Relaxed structures from a DFT study of interstitial Pt in Mg3CdTe4 (P-43m)

They can include metastable forms and reference structures, such as a clean host or a free molecule. Learned potentials proposed many of the starting structures, and made any amorphous part.

A periodic cell (Cd6Mg18PtTe24, charge +4), relaxed in r2SCAN+rVV10 with forces of up to 0.14 eV/Å left:
49
Lattice="6.4584 -6.4584 6.4584 6.4584 -6.4584 -6.4584 6.4584 12.9167 0" pbc="T T T"
Te 8.156 1.576 -4.752
Te 11.282 4.85 -4.701
Te 11.486 -1.989 -4.553
Te 7.915 -4.436 -4.524
Mg 5.659 -3.19 -3.279
Mg 9.642 -6.372 -3.203
Mg 9.732 -0.093 -3.196
Mg 12.917 3.226 -3.201
Mg 9.531 6.413 -3.222
Pt 9.685 -3.168 -3.037
Te 11.556 -4.6 -1.902
Te 7.785 -1.832 -1.862
Te 8.052 -8.003 -1.699
Te 11.331 1.535 -1.695
Te 11.35 -11.14 -1.612
Te 4.742 1.613 -1.633
Te 8.04 4.676 -1.62
Te 8.097 11.271 -1.629
Te 14.81 -1.559 -1.514
Te 11.034 8.004 -1.514
Cd 6.843 6.769 -0.304
Mg 9.69 -3.232 -0.07
Mg 9.854 3.229 -0.099
Mg 15.989 3.224 -0.099
Cd 12.957 -0.021 -0.027
Mg 3.224 3.244 -0.009
Cd 12.882 6.461 -0.025
Mg 16.243 -3.263 0.12
Mg 9.597 9.708 0.114
Cd 13.181 -6.753 0.304
Cd 6.193 0.302 0.303
Te 10.963 -7.877 1.463
Te 8.015 -4.714 1.516
Te 11.357 -1.75 1.523
Te 8.413 1.421 1.46
Te 14.526 1.631 1.612
Te 11.307 4.823 1.621
Te 4.755 -1.578 1.696
Te 8.099 8.063 1.76
Mg 9.468 -6.318 3.219
Mg 12.869 -3.311 3.212
Mg 6.499 -3.149 3.201
Mg 9.902 -0.139 3.215
Mg 7.259 3.192 3.17
Mg 12.913 3.221 3.193
Mg 9.848 6.503 3.245
Te 8.156 -1.601 4.813
Te 11.283 1.628 4.839
Cd 12.542 6.129 6.148

A periodic cell (Cd6Mg18PtTe24, charge +4, net moment 2 μB), relaxed in r2SCAN+rVV10 with forces of up to 0.16 eV/Å left:
49
Lattice="6.4584 -6.4584 6.4584 6.4584 -6.4584 -6.4584 6.4584 12.9167 0" pbc="T T T"
Te 7.961 -4.82 -4.874
Te 11.292 4.832 -4.763
Te 10.93 -2.057 -4.399
Mg 9.626 -6.553 -3.234
Mg 6.196 -3.238 -3.224
Mg 9.65 0.231 -3.195
Mg 12.941 3.259 -3.221
Mg 9.664 6.459 -3.234
Pt 9.317 -3.558 -2.941
Te 11.341 -4.733 -1.742
Te 8.003 -1.577 -1.698
Te 4.847 1.617 -1.697
Te 8.114 4.748 -1.653
Te 11.317 -11.203 -1.615
Te 8.076 -8.077 -1.611
Te 1.692 -1.657 -1.636
Te 14.663 -1.56 -1.617
Te 11.357 1.646 -1.634
Te 11.224 8.056 -1.585
Cd 6.888 6.828 -0.364
Mg 3.172 3.166 -0.181
Mg 16.214 -3.176 0.001
Cd 12.985 0.028 -0.016
Mg 16.08 3.195 -0.011
Mg 9.812 3.28 -0.027
Cd 12.904 6.456 0.003
Mg 9.687 9.679 0.043
Mg 9.647 -3.199 0.07
Cd 6.247 0.205 0.227
Cd 13.178 -6.733 0.265
Te 11.318 -1.623 1.542
Te 8.247 1.587 1.543
Te 11.18 -8.052 1.592
Te 8.072 -4.804 1.6
Te 14.532 -4.731 1.577
Te 11.322 4.843 1.65
Te 4.819 -1.646 1.671
Te 14.548 1.632 1.66
Te 8.125 8.104 1.713
Mg 9.621 -6.415 3.213
Mg 6.496 -3.231 3.222
Mg 12.878 -3.179 3.193
Mg 9.808 -0.013 3.188
Mg 6.836 3.232 3.208
Mg 12.927 3.243 3.212
Mg 9.796 6.49 3.225
Te 8.123 -1.577 4.751
Te 11.278 1.65 4.828
Cd 12.678 6.193 6.204

A periodic cell (Cd6Mg18PtTe24, charge +2), relaxed in r2SCAN+rVV10 with forces of up to 0.17 eV/Å left:
49
Lattice="6.4584 -6.4584 6.4584 6.4584 -6.4584 -6.4584 6.4584 12.9167 0" pbc="T T T"
Te 7.605 -4.838 -4.872
Te 8.117 1.651 -4.857
Te 11.36 4.827 -4.781
Te 11.29 -1.831 -4.527
Pt 9.663 -3.818 -3.847
Mg 9.726 -6.46 -3.3
Mg 9.709 6.474 -3.26
Mg 9.661 0.045 -3.16
Mg 12.975 3.245 -3.19
Mg 6.277 -3.075 -3.135
Te 11.276 -4.504 -1.852
Te 8.147 -8.03 -1.669
Te 1.73 -1.706 -1.709
Te 4.835 1.638 -1.665
Te 11.333 1.639 -1.652
Te 8.174 4.723 -1.687
Te 7.998 -1.538 -1.618
Te 11.236 8.094 -1.606
Te 14.785 -1.524 -1.512
Cd 6.766 6.619 -0.284
Cd 6.486 -6.431 -0.044
Mg 9.64 -3.098 -0.024
Cd 12.947 0.022 -0.019
Mg 3.294 3.165 -0.024
Mg 9.787 3.211 0.018
Mg 16.127 3.233 -0.036
Mg 16.263 -3.236 0.065
Cd 6.402 0.069 0.056
Mg 9.676 9.65 0.059
Cd 13.158 -6.696 0.158
Te 11.19 -7.996 1.573
Te 8.103 -4.765 1.562
Te 4.822 -1.632 1.627
Te 11.338 -1.636 1.591
Te 8.193 1.595 1.614
Te 14.584 1.634 1.611
Te 11.354 4.839 1.611
Te 8.086 8.035 1.694
Mg 9.639 -6.361 3.199
Mg 6.498 -3.206 3.177
Mg 12.905 -3.238 3.193
Mg 9.774 -0.033 3.197
Mg 12.944 3.204 3.182
Mg 9.817 6.479 3.207
Mg 6.923 3.309 3.307
Te 4.879 -4.754 4.8
Te 8.178 -1.671 4.794
Te 11.303 1.616 4.827
Cd 12.761 6.183 6.144

A periodic cell (Cd6Mg18PtTe24, charge +2, net moment 2 μB), relaxed in r2SCAN+rVV10:
49
Lattice="6.4584 -6.4584 6.4584 6.4584 -6.4584 -6.4584 6.4584 12.9167 0" pbc="T T T"
Te 7.996 -4.766 -4.77
Te 11.25 -1.536 -4.775
Te 11.305 4.83 -4.812
Pt 10.19 -3.719 -3.729
Mg 9.759 -6.53 -3.3
Mg 9.68 6.465 -3.252
Mg 6.316 -3.136 -3.155
Mg 9.604 0.123 -3.16
Mg 12.932 3.236 -3.222
Te 8.115 -8.05 -1.677
Te 1.705 -1.694 -1.657
Te 14.532 -1.667 -1.668
Te 4.862 1.584 -1.67
Te 8.147 4.741 -1.674
Te 11.283 -11.272 -1.618
Te 8.055 -1.6 -1.649
Te 11.307 1.652 -1.629
Te 11.253 8.067 -1.624
Te 11.24 -4.772 -1.543
Cd 6.683 6.554 -0.191
Mg 3.325 3.142 -0.062
Mg 16.168 -3.199 -0.016
Cd 6.456 0 0.02
Cd 12.934 -0.01 -0.034
Mg 9.742 3.222 0.035
Mg 16.1 3.226 -0.024
Cd 12.912 6.443 -0.022
Mg 9.689 9.632 0.043
Cd 13.097 -6.636 0.095
Mg 9.585 -3.129 0.077
Te 11.224 -8.06 1.58
Te 8.065 -4.834 1.621
Te 14.53 -4.773 1.587
Te 4.864 -1.68 1.618
Te 11.296 -1.611 1.619
Te 8.143 1.582 1.616
Te 14.55 1.613 1.606
Te 11.322 4.82 1.647
Te 8.093 8.049 1.686
Mg 9.66 -6.432 3.207
Mg 6.47 -3.265 3.234
Mg 12.88 -3.22 3.204
Mg 9.73 -0.015 3.238
Mg 6.548 3.157 3.158
Mg 12.933 3.194 3.212
Mg 9.722 6.417 3.242
Te 8.159 -1.7 4.817
Te 11.289 1.621 4.847
Cd 12.815 6.263 6.258

A periodic cell (Cd6Mg18PtTe24), relaxed in r2SCAN+rVV10:
49
Lattice="6.4584 -6.4584 6.4584 6.4584 -6.4584 -6.4584 6.4584 12.9167 0" pbc="T T T"
Te 7.962 -4.834 -4.836
Te 11.296 -1.504 -4.843
Te 8.081 1.636 -4.838
Te 11.29 4.811 -4.838
Pt 10.262 -3.796 -3.784
Mg 9.717 -6.408 -3.264
Mg 9.707 6.466 -3.257
Mg 6.436 -3.201 -3.195
Mg 9.662 0.023 -3.203
Mg 12.924 3.23 -3.226
Te 8.121 -8.08 -1.671
Te 1.684 -1.679 -1.677
Te 14.543 -1.671 -1.662
Te 8.14 4.772 -1.684
Te 8.063 -1.6 -1.611
Te 4.831 1.629 -1.646
Te 11.293 1.641 -1.628
Te 11.276 8.081 -1.625
Te 11.298 -4.848 -1.503
Cd 6.579 6.478 -0.115
Mg 9.681 -9.681 -0.013
Cd 13.036 -6.59 0.016
Cd 6.485 -6.473 -0.03
Mg 3.248 -3.244 0.024
Mg 9.659 -3.198 0.008
Mg 16.14 -3.237 -0.008
Cd 6.436 0.034 0.045
Cd 12.932 -0.023 -0.033
Mg 9.71 3.217 0.023
Mg 3.281 3.177 0.057
Te 11.273 -8.089 1.624
Te 8.08 -4.825 1.627
Te 4.827 -1.645 1.649
Te 11.284 -1.616 1.626
Te 14.555 1.62 1.607
Te 11.302 4.833 1.63
Te 8.095 8.08 1.64
Te 8.112 1.641 1.655
Mg 9.697 -6.435 3.206
Mg 6.455 -3.246 3.23
Mg 12.892 -3.238 3.202
Mg 9.699 -0.002 3.232
Mg 6.409 3.199 3.204
Mg 12.92 3.21 3.201
Mg 9.681 6.433 3.228
Te 8.159 -1.706 4.808
Te 11.294 1.633 4.824
Te 11.271 8.081 4.819
Cd 12.894 6.351 6.341

A periodic cell (Cd6Mg18PtTe24, charge -2), relaxed in r2SCAN+rVV10:
49
Lattice="6.4584 -6.4584 6.4584 6.4584 -6.4584 -6.4584 6.4584 12.9167 0" pbc="T T T"
Te 7.83 -5.113 -5.096
Te 11.213 4.698 -4.913
Te 8.214 1.51 -4.643
Mg 9.814 6.5 -3.297
Mg 9.691 -5.965 -3.188
Mg 6.885 -3.308 -3.203
Mg 12.433 -3.274 -3.199
Pt 9.687 -3.221 -3.209
Mg 9.791 -0.385 -3.177
Mg 12.934 3.247 -3.227
Te 8.188 4.815 -1.77
Te 8.151 -8.005 -1.698
Te 4.931 -4.778 -1.663
Te 14.441 -1.733 -1.708
Te 11.294 1.575 -1.662
Te 4.747 1.725 -1.56
Te 7.93 -1.448 -1.397
Te 11.583 -5.141 -1.309
Mg 9.746 -3.292 -0.381
Cd 6.66 6.667 -0.277
Mg 9.746 -9.621 -0.053
Cd 6.501 -6.454 -0.01
Mg 16.012 -3.353 -0.042
Mg 3.375 -3.113 -0.021
Cd 12.929 -0.055 -0.017
Mg 9.646 3.153 -0.03
Cd 6.312 0.185 0.198
Cd 13.191 -6.771 0.259
Mg 3.278 3.169 0.479
Te 5.096 5.073 1.385
Te 14.61 1.615 1.546
Te 8.158 8.211 1.546
Te 8.168 -4.781 1.557
Te 11.249 -1.713 1.551
Te 11.25 4.826 1.558
Te 11.362 -8.262 1.79
Te 4.756 -1.522 1.805
Te 8.038 1.746 1.778
Mg 12.925 3.212 3.085
Mg 9.767 -6.413 3.185
Mg 12.889 -3.281 3.206
Mg 6.519 -3.205 3.204
Mg 9.637 -0.092 3.184
Mg 9.559 6.397 3.151
Te 11.244 1.677 4.673
Te 14.601 4.754 4.677
Te 11.19 8.081 4.666
Te 8.257 -1.817 4.902
Cd 12.707 6.231 6.16

A periodic cell (Cd6Mg18PtTe24, charge -1, net moment 1 μB), relaxed in r2SCAN+rVV10 with forces of up to 0.12 eV/Å left:
49
Lattice="6.4584 -6.4584 6.4584 6.4584 -6.4584 -6.4584 6.4584 12.9167 0" pbc="T T T"
Te 7.945 -4.972 -4.974
Te 11.231 4.75 -4.861
Te 8.164 1.557 -4.685
Mg 9.761 6.501 -3.256
Mg 9.66 -6.158 -3.176
Mg 6.753 -3.253 -3.187
Pt 9.725 -3.27 -3.187
Mg 12.599 -3.218 -3.189
Mg 9.734 -0.268 -3.17
Mg 12.915 3.238 -3.208
Te 8.12 -8.036 -1.665
Te 4.894 -4.766 -1.657
Te 14.473 -1.692 -1.667
Te 11.263 1.595 -1.651
Te 8.151 4.815 -1.719
Te 4.745 1.723 -1.586
Te 7.957 -1.481 -1.461
Te 11.441 -4.992 -1.431
Mg 9.694 -3.233 -0.254
Cd 6.599 6.612 -0.187
Mg 9.71 -9.637 -0.014
Cd 6.476 -6.435 -0.004
Mg 16.048 -3.299 -0.008
Mg 3.315 -3.156 -0.003
Cd 12.907 -0.023 -0.002
Mg 9.656 3.186 -0.006
Cd 13.087 -6.66 0.191
Cd 6.311 0.173 0.176
Mg 3.241 3.221 0.285
Te 4.966 4.984 1.488
Te 8.139 -4.771 1.578
Te 11.236 -1.68 1.58
Te 14.576 1.63 1.594
Te 11.254 4.838 1.59
Te 8.132 8.171 1.602
Te 11.327 -8.2 1.76
Te 4.749 -1.552 1.77
Te 8.038 1.741 1.756
Mg 12.912 3.233 3.147
Mg 9.721 -6.412 3.199
Mg 6.488 -3.208 3.21
Mg 12.882 -3.245 3.211
Mg 9.649 -0.041 3.198
Mg 9.609 6.42 3.202
Te 11.241 1.677 4.737
Te 14.586 4.786 4.737
Te 11.22 8.106 4.737
Te 8.185 -1.735 4.87
Cd 12.771 6.309 6.274

A periodic cell (Cd6Mg18PtTe24, charge +1, net moment 1 μB), relaxed in r2SCAN+rVV10:
49
Lattice="6.4584 -6.4584 6.4584 6.4584 -6.4584 -6.4584 6.4584 12.9167 0" pbc="T T T"
Te 7.812 -4.811 -4.855
Te 11.316 4.829 -4.804
Te 11.328 -1.597 -4.721
Pt 9.967 -3.854 -3.885
Mg 9.784 -6.457 -3.273
Mg 6.363 -3.101 -3.165
Mg 9.668 0.075 -3.199
Mg 12.959 3.243 -3.215
Mg 9.701 6.483 -3.244
Te 8.142 -8.036 -1.683
Te 1.709 -1.682 -1.691
Te 4.855 1.628 -1.67
Te 8.155 4.768 -1.665
Te 4.816 -4.814 -1.627
Te 11.327 -4.69 -1.63
Te 8.08 -1.569 -1.627
Te 14.649 -1.608 -1.619
Te 11.322 1.657 -1.632
Cd 6.595 6.467 -0.105
Mg 9.679 -9.663 -0.025
Cd 13.021 -6.534 -0.012
Cd 6.484 -6.45 -0.036
Mg 16.199 -3.223 0.01
Mg 9.668 -3.142 0.02
Cd 6.452 0.041 0.029
Cd 12.958 0 -0.034
Mg 3.34 3.214 -0.027
Mg 9.748 3.225 0.025
Mg 9.688 9.656 0.031
Te 11.252 -8.023 1.578
Te 8.1 -4.798 1.596
Te 14.553 -4.804 1.588
Te 4.852 -1.653 1.618
Te 11.32 -1.602 1.623
Te 8.14 1.631 1.639
Te 14.579 1.637 1.602
Te 11.34 4.836 1.63
Te 8.093 8.063 1.658
Mg 9.68 -6.405 3.194
Mg 6.494 -3.228 3.209
Mg 12.923 -3.222 3.197
Mg 9.734 0.003 3.228
Mg 12.94 3.196 3.203
Mg 6.606 3.262 3.235
Mg 9.749 6.463 3.213
Te 4.846 -4.788 4.812
Te 8.16 -1.671 4.811
Te 11.317 1.618 4.844
Cd 12.818 6.265 6.244

A periodic cell (Cd6Mg18PtTe24, charge +3, net moment 1 μB), relaxed in r2SCAN+rVV10 with forces of up to 0.16 eV/Å left:
49
Lattice="6.4584 -6.4584 6.4584 6.4584 -6.4584 -6.4584 6.4584 12.9167 0" pbc="T T T"
Te 7.658 -4.977 -5.005
Te 8.093 1.676 -4.835
Te 11.305 4.798 -4.789
Te 11.156 -1.875 -4.491
Pt 9.28 -3.545 -3.614
Mg 9.638 -6.391 -3.34
Mg 9.721 6.476 -3.251
Mg 6.296 -3.188 -3.194
Mg 9.751 0.225 -3.162
Mg 6.456 3.238 -3.197
Mg 13.006 3.303 -3.213
Te 11.15 -4.413 -1.94
Te 8.192 -1.665 -1.756
Te 8.185 -8.013 -1.666
Te 1.717 -1.703 -1.692
Te 8.192 4.741 -1.652
Te 14.735 -1.586 -1.609
Te 4.841 1.619 -1.63
Te 11.428 1.695 -1.614
Te 11.259 8.09 -1.594
Cd 6.858 6.759 -0.368
Cd 6.504 -6.448 -0.056
Mg 16.213 -3.236 0.035
Cd 13.018 -0.005 -0.041
Mg 3.197 3.106 0.017
Mg 9.839 3.247 0.018
Mg 16.13 3.224 -0.033
Mg 3.246 -3.235 0.055
Mg 9.703 -3.118 0.143
Cd 6.369 0.068 0.085
Cd 13.283 -6.843 0.317
Te 8.257 1.53 1.541
Te 11.199 -8.044 1.619
Te 8.093 -4.786 1.593
Te 11.407 -1.604 1.631
Te 14.602 1.621 1.612
Te 11.379 4.857 1.623
Te 4.836 -1.611 1.657
Te 8.107 8.086 1.683
Mg 9.642 -6.381 3.223
Mg 6.498 -3.216 3.209
Mg 9.815 -0.034 3.227
Mg 6.893 3.244 3.188
Mg 12.965 3.206 3.158
Mg 9.787 6.474 3.171
Te 4.828 -4.757 4.768
Te 8.2 -1.678 4.792
Te 11.302 1.658 4.815
Cd 12.59 6.081 6.04

A periodic cell (Cd6Mg18PtTe24, charge +3, net moment 3 μB), relaxed in r2SCAN+rVV10:
49
Lattice="6.4584 -6.4584 6.4584 6.4584 -6.4584 -6.4584 6.4584 12.9167 0" pbc="T T T"
Te 8.146 -4.724 -4.814
Te 11.215 -1.737 -4.781
Te 11.271 4.831 -4.745
Mg 9.655 -6.563 -3.231
Mg 6.282 -3.242 -3.234
Mg 9.715 0.133 -3.241
Mg 12.922 3.23 -3.204
Mg 9.635 6.467 -3.206
Pt 9.658 -3.249 -3.096
Te 11.332 -4.824 -1.709
Te 8.06 -1.606 -1.704
Te 4.844 1.592 -1.719
Te 11.299 -11.216 -1.611
Te 1.655 -1.635 -1.615
Te 14.605 -1.599 -1.609
Te 11.322 1.625 -1.619
Te 8.089 4.763 -1.618
Te 14.522 4.837 -1.62
Te 11.249 8.062 -1.611
Mg 3.235 3.239 -0.211
Cd 6.669 6.625 -0.141
Mg 9.685 -3.232 0.032
Mg 16.19 -3.19 0.004
Cd 12.955 0.007 0.012
Mg 16.071 3.209 -0.006
Mg 9.767 3.251 -0.01
Cd 12.877 6.435 0.015
Mg 9.651 9.642 0.001
Cd 13.109 -6.658 0.212
Cd 6.246 0.205 0.23
Te 11.197 -8.08 1.607
Te 8.075 -4.818 1.585
Te 14.557 -4.769 1.61
Te 4.799 -1.685 1.626
Te 11.294 -1.641 1.585
Te 8.181 1.623 1.601
Te 14.535 1.636 1.663
Te 11.296 4.818 1.672
Te 8.109 8.084 1.712
Mg 9.614 -6.445 3.201
Mg 6.474 -3.253 3.197
Mg 12.904 -3.2 3.2
Mg 9.76 -0.008 3.201
Mg 6.658 3.255 3.22
Mg 12.915 3.219 3.251
Mg 9.751 6.463 3.256
Te 8.072 -1.587 4.741
Te 11.269 1.617 4.859
Cd 12.695 6.256 6.287

A periodic cell (Cd6Mg18PtTe24, charge +2), relaxed in r2SCAN+rVV10:
49
Lattice="6.4584 -6.4584 6.4584 6.4584 -6.4584 -6.4584 6.4584 12.9167 0" pbc="T T T"
Te 8.003 -4.864 -4.862
Te 8.221 1.542 -4.786
Te 11.152 4.949 -4.716
Mg 9.673 -6.45 -3.359
Mg 9.981 -0.031 -3.334
Mg 6.565 3.069 -3.211
Mg 12.847 3.353 -3.16
Mg 9.53 6.627 -3.232
Mg 6.769 -3.145 -3.127
Te 11.077 -11.031 -1.651
Te 11.405 -5.068 -1.651
Te 8.056 -7.925 -1.621
Te 4.716 -4.41 -1.628
Te 8.573 -1.728 -1.646
Pt 4.795 -1.607 -1.642
Te 14.53 -1.641 -1.631
Te 4.905 1.21 -1.615
Te 11.325 1.649 -1.593
Te 8.082 4.827 -1.65
Mg 9.204 9.788 -0.06
Cd 6.408 -6.26 -0.02
Mg 16.134 -3.178 0.041
Cd 6.998 -0.12 -0.037
Cd 12.905 -0.047 0.035
Cd 19.029 0.184 0.02
Mg 3.236 3.021 -0.033
Mg 9.701 3.266 -0.029
Cd 6.417 6.43 -0.041
Cd 13.09 -6.552 0.082
Mg 9.977 -3.396 0.051
Mg 15.988 3.368 0.139
Te 4.784 -1.602 1.202
Te 4.894 4.625 1.519
Te 11.158 5.041 1.539
Te 8.09 -4.725 1.601
Te 11.38 -1.741 1.749
Te 8.239 1.61 1.69
Te 14.383 1.747 1.664
Te 7.905 8.136 1.668
Te 11.268 -8.048 2.006
Mg 6.348 -3.201 3.098
Mg 12.608 3.284 3.142
Mg 6.499 3.138 3.249
Mg 9.319 -6.471 3.312
Mg 9.719 -0.12 3.306
Mg 9.562 6.564 3.25
Te 8.071 -1.81 4.814
Te 14.076 4.929 4.823
Te 11.198 1.624 4.863

A periodic cell (Cd6Mg18PtTe24, charge +1, net moment 1 μB), relaxed in r2SCAN+rVV10 with forces of up to 0.22 eV/Å left:
49
Lattice="6.4584 -6.4584 6.4584 6.4584 -6.4584 -6.4584 6.4584 12.9167 0" pbc="T T T"
Te 7.95 -4.806 -4.813
Te 11.269 -1.534 -4.809
Te 11.292 4.822 -4.83
Pt 10.161 -3.798 -3.801
Mg 9.692 6.467 -3.255
Mg 9.773 -6.495 -3.244
Mg 6.368 -3.147 -3.175
Mg 9.642 0.072 -3.181
Mg 12.913 3.228 -3.229
Te 8.104 -8.071 -1.681
Te 1.691 -1.687 -1.669
Te 14.532 -1.668 -1.667
Te 4.853 1.597 -1.666
Te 8.143 4.756 -1.674
Te 8.067 -1.598 -1.628
Te 11.298 1.647 -1.621
Te 17.739 1.628 -1.624
Te 11.268 8.078 -1.63
Te 11.27 -4.807 -1.536
Cd 6.646 6.502 -0.115
Cd 13.087 -6.575 0.04
Mg 9.632 -3.164 0.044
Mg 16.154 -3.21 -0.022
Cd 6.458 0.021 0.039
Cd 12.939 -0.012 -0.03
Mg 3.336 3.191 -0.035
Mg 9.721 3.217 0.036
Mg 16.119 3.233 -0.027
Cd 12.928 6.443 -0.024
Mg 9.695 9.651 0.026
Te 11.258 -8.058 1.575
Te 8.08 -4.832 1.622
Te 14.551 -4.785 1.61
Te 4.849 -1.666 1.626
Te 11.29 -1.607 1.626
Te 14.554 1.626 1.611
Te 11.312 4.824 1.642
Te 8.116 1.625 1.657
Te 8.107 8.073 1.677
Mg 9.681 -6.444 3.201
Mg 6.454 -3.27 3.223
Mg 12.888 -3.224 3.202
Mg 9.711 -0.008 3.241
Mg 6.449 3.188 3.191
Mg 12.918 3.193 3.218
Mg 9.704 6.419 3.243
Te 8.143 -1.711 4.801
Te 11.296 1.605 4.858
Cd 12.869 6.315 6.315

A periodic cell (Cd6Mg18PtTe24, charge +1, net moment 1 μB), relaxed in r2SCAN+rVV10:
49
Lattice="6.4584 -6.4584 6.4584 6.4584 -6.4584 -6.4584 6.4584 12.9167 0" pbc="T T T"
Te 11.233 -1.714 -4.802
Te 8.079 1.603 -4.81
Te 11.027 4.827 -4.795
Te 8.029 -4.828 -4.717
Pt 13.261 5.751 -3.962
Mg 9.769 -6.443 -3.225
Mg 6.345 -3.175 -3.185
Mg 9.673 -0.034 -3.23
Mg 12.965 3.156 -3.248
Mg 9.538 6.559 -3.137
Te 4.821 1.566 -1.658
Te 11.272 1.631 -1.672
Te 8.004 -7.927 -1.639
Te 11.307 -4.821 -1.615
Te 14.549 -1.655 -1.623
Te 8.067 -1.647 -1.641
Te 8.043 4.782 -1.628
Te 11.161 8.178 -1.592
Mg 16.077 -3.4 -0.117
Mg 16.124 3.206 -0.051
Cd 12.915 -6.474 0.003
Mg 9.666 -3.241 -0.024
Cd 6.471 -0.016 0.009
Cd 12.873 -0.028 -0.026
Mg 3.26 3.151 -0.04
Mg 9.664 3.192 -0.018
Cd 6.398 6.366 0.021
Cd 12.782 6.577 0.057
Mg 9.574 9.755 0.073
Te 11.217 -8.095 1.575
Te 8.073 -4.806 1.632
Te 11.261 -1.662 1.611
Te 4.819 -1.635 1.643
Te 8.101 1.601 1.643
Te 14.499 1.659 1.565
Te 11.245 4.802 1.606
Te 8.059 8.018 1.618
Mg 9.649 -6.469 3.193
Mg 6.466 -3.213 3.226
Mg 12.881 -3.25 3.21
Mg 9.671 -0.064 3.226
Mg 6.474 3.201 3.225
Mg 12.875 3.222 3.19
Mg 9.658 6.404 3.205
Te 11.308 1.566 4.787
Te 14.509 4.814 4.775
Te 11.233 8.097 4.766
Te 8.09 -1.681 4.867
Cd 12.875 6.468 6.315

A periodic cell (Cd6Mg18PtTe24), relaxed in r2SCAN+rVV10:
49
Lattice="6.4584 -6.4584 6.4584 6.4584 -6.4584 -6.4584 6.4584 12.9167 0" pbc="T T T"
Te 11.324 4.79 -4.854
Te 7.968 -4.859 -4.846
Te 11.324 -1.494 -4.845
Pt 10.275 -3.79 -3.889
Mg 9.723 -6.426 -3.288
Mg 9.729 6.435 -3.275
Mg 6.45 -3.21 -3.212
Mg 9.656 0.006 -3.212
Mg 12.946 3.203 -3.244
Te 8.146 -8.108 -1.689
Te 1.709 -1.707 -1.692
Te 14.563 -1.707 -1.674
Te 4.835 1.628 -1.658
Te 8.168 4.744 -1.697
Te 8.063 -1.611 -1.612
Te 11.309 1.617 -1.649
Te 11.291 8.063 -1.647
Te 11.266 -4.835 -1.539
Cd 6.507 -6.493 -0.064
Cd 12.948 -0.051 -0.062
Cd 6.607 6.455 -0.136
Cd 12.998 -6.555 -0.022
Mg 16.167 -3.256 -0.011
Mg 9.651 -3.198 0.028
Cd 6.44 0.035 0.039
Mg 3.276 3.203 0.022
Mg 9.742 3.195 0.013
Mg 16.155 3.213 -0.017
Mg 9.726 9.647 0.015
Te 11.287 -8.099 1.605
Te 8.086 -4.852 1.623
Te 14.547 -4.837 1.602
Te 4.842 -1.661 1.635
Te 11.302 -1.63 1.622
Te 8.133 1.626 1.644
Te 14.571 1.588 1.593
Te 11.334 4.811 1.613
Te 8.119 8.049 1.63
Mg 9.717 -6.452 3.199
Mg 6.459 -3.269 3.219
Mg 12.911 -3.257 3.193
Mg 9.713 -0.017 3.229
Mg 6.42 3.18 3.183
Mg 12.947 3.182 3.186
Mg 9.705 6.395 3.215
Te 8.14 -1.699 4.795
Te 11.317 1.614 4.814
Te 11.282 8.057 4.808
Cd 12.923 6.335 6.313

A periodic cell (Cd6Mg18PtTe24), relaxed in r2SCAN+rVV10 with forces of up to 0.15 eV/Å left:
49
Lattice="6.4584 -6.4584 6.4584 6.4584 -6.4584 -6.4584 6.4584 12.9167 0" pbc="T T T"
Cd 6.455 -6.456 -6.425
Te 8.073 -4.831 -4.777
Te 8.151 1.624 -4.791
Te 11.289 4.813 -4.808
Mg 9.745 -6.414 -3.224
Mg 12.909 -3.278 -3.214
Mg 6.467 -3.221 -3.185
Mg 9.674 -0.024 -3.15
Mg 6.537 3.267 -3.219
Mg 12.944 3.256 -3.204
Mg 9.736 6.494 -3.231
Te 4.853 1.679 -1.681
Te 8.138 -8.066 -1.631
Te 4.855 -4.817 -1.594
Te 11.297 -4.821 -1.56
Te 14.554 -1.653 -1.634
Te 8.091 -1.639 -1.558
Te 11.306 1.641 -1.635
Te 17.743 1.626 -1.605
Te 8.147 4.874 -1.631
Te 8.094 11.256 -1.577
Mg 9.712 -9.662 0.015
Cd 6.523 -6.44 0.023
Mg 3.263 -3.235 0.042
Mg 16.161 -3.227 0
Cd 12.96 0.022 -0.01
Mg 9.733 3.276 -0.011
Cd 6.526 6.548 -0.035
Cd 12.946 -6.455 0.05
Mg 9.725 -3.219 0.068
Cd 6.451 -0.029 0.079
Mg 3.263 3.182 0.086
Pt 5.849 2.584 0.724
Te 14.581 1.656 1.64
Te 4.894 4.918 1.602
Te 11.321 4.856 1.64
Te 11.301 -8.088 1.678
Te 8.146 -4.829 1.696
Te 4.844 -1.675 1.701
Te 11.343 -1.612 1.653
Te 8.236 1.652 1.671
Te 8.125 8.115 1.678
Mg 12.939 3.246 3.223
Mg 9.701 6.445 3.25
Mg 9.682 -6.514 3.29
Mg 6.493 -3.256 3.288
Mg 9.715 -0.094 3.312
Te 11.286 1.658 4.798
Te 8.114 -1.677 4.909
